With r2SCAN+rVV10, we obtain for GdUH2I4 (space group P-6m2) (at 600 K) a κL along a of 3.4 W/mK, a κL,b of 3.4 W/mK and a lattice thermal conductivity κl in the c direction of 0.38 W/mK. With r²SCAN, we obtain for orthorhombic Bi2 Cu1 Ir1 O8 (space group Cmmm) (at 300 K) (remark: metallic, and in good metals electrons carry most of the heat; the lattice part leaves out scattering by electrons, so may be too high) a κL along a of 7.6 W/mK, a κL,b of 6.9 W/mK and a lattice thermal conductivity κl in the c direction of 5.7 W/mK. With r2SCAN+U, we obtain for monoclinic Cr1 La1 O6 Sb1 (space group Cc) (at 600 K) a phonon thermal conductivity (κph) of 2.5 W/mK, an isotope-pure lattice thermal conductivity (LTC) of 2.5 W/mK, a lattice thermal conductivity of a polycrystal with 100 nm grains of 2.1 W/mK, a phonon thermal diffusivity of 0.87 mm²/s, an isochoric heat capacity per unit volume of 2.86 MJ/(m³ K) and a heat-capacity-weighted mean anharmonic linewidth relative to frequency (%) of 4.0. Calculations on orthorhombic B1 Cr1 O4 Sn1 (space group Pnma) (at 600 K) with r2SCAN+U yield a κL along a of 3.6 W/mK, a κL,b of 5.8 W/mK and a lattice thermal conductivity κl in the c direction of 4.2 W/mK. Calculations on CaGe2O5 (space group Pbam) (at 600 K) with r²SCAN yield a κL along a of 3.8 W/mK, a κL,b of 5.9 W/mK and a lattice thermal conductivity κl in the c direction of 5.9 W/mK. Calculations on monoclinic Ca2 Mn3 O8 (space group C2/m) (at 300 K) with r2SCAN+U yield a κL along a of 13 W/mK, a κL,b of 19 W/mK and a lattice thermal conductivity κl in the c direction of 21 W/mK. With r²SCAN, we obtain for rhombohedral ordered ZnSe₀.₇₅S₀.₂₅ (space group R3m) (at 300 K) a κL along a of 16 W/mK, a κL,b of 16 W/mK and a lattice thermal conductivity κl in the c direction of 14 W/mK. Calculations on orthorhombic platinum diphosphide (PtP₂) (space group Pnnm) (at 600 K) with r²SCAN yield a κL along a of 30 W/mK, a κL,b of 32 W/mK and a lattice thermal conductivity κl in the c direction of 42 W/mK. Calculations on NbRuSb half-Heusler (at 300 K) with r²SCAN yield a phonon thermal conductivity (κph) of 23 W/mK, an isotope-pure lattice thermal conductivity (LTC) of 24 W/mK, a lattice thermal conductivity of a polycrystal with 100 nm grains of 13 W/mK, a phonon thermal diffusivity of 12 mm²/s, an isochoric heat capacity per unit volume of 1.99 MJ/(m³ K) and a heat-capacity-weighted mean anharmonic linewidth relative to frequency (%) of 0.34. Calculations on fergusonite-type neodymium orthotantalate (at 300 K) with r²SCAN yield a κL along a of 4.8 W/mK, a κL,b of 3.5 W/mK and a lattice thermal conductivity κl in the c direction of 5.2 W/mK. With r²SCAN, we obtain for orthorhombic Cu2 S2 Se2 Sn1 Zn1 (space group Fmm2) (at 300 K) a phonon thermal conductivity (κph) of 7.2 W/mK, an isotope-pure lattice thermal conductivity (LTC) of 7.3 W/mK, a lattice thermal conductivity of a polycrystal with 100 nm grains of 3.0 W/mK, a phonon thermal diffusivity of 4.0 mm²/s, an isochoric heat capacity per unit volume of 1.81 MJ/(m³ K) and a heat-capacity-weighted mean anharmonic linewidth relative to frequency (%) of 2.4. Calculations on NiV(PO4)2 (space group P21/m) (at 600 K) with r2SCAN+U yield a phonon thermal conductivity (κph) of 4.9 W/mK, an isotope-pure lattice thermal conductivity (LTC) of 4.9 W/mK, a lattice thermal conductivity of a polycrystal with 100 nm grains of 3.7 W/mK, a phonon thermal diffusivity of 1.5 mm²/s, an isochoric heat capacity per unit volume of 3.22 MJ/(m³ K) and a heat-capacity-weighted mean anharmonic linewidth relative to frequency (%) of 3.0. Calculations on Ca5Ga6O14 (space group Cmc21) (at 300 K) with r²SCAN yield a phonon thermal conductivity (κph) of 2.3 W/mK, an isotope-pure lattice thermal conductivity (LTC) of 2.3 W/mK, a lattice thermal conductivity of a polycrystal with 100 nm grains of 1.8 W/mK, a phonon thermal diffusivity of 0.96 mm²/s, an isochoric heat capacity per unit volume of 2.36 MJ/(m³ K) and a heat-capacity-weighted mean anharmonic linewidth relative to frequency (%) of 3.0. With r2SCAN+U, we obtain for monoclinic Co5 O15 Sr6 (space group C2) (at 300 K) a κL along a of 3.9 W/mK, a κL,b of 1.4 W/mK and a lattice thermal conductivity κl in the c direction of 2.8 W/mK. Calculations on trigonal Ni1 O6 Te1 Ti1 (space group P3̄1c) (at 300 K) with r2SCAN+U yield a κL along a of 8.2 W/mK, a κL,b of 8.2 W/mK and a lattice thermal conductivity κl in the c direction of 6.7 W/mK. With r2SCAN+U, we obtain for rhombohedral Cr1 In3 O6 (space group R3̄) (at 600 K) a κL along a of 6.6 W/mK, a κL,b of 6.6 W/mK and a lattice thermal conductivity κl in the c direction of 5.6 W/mK.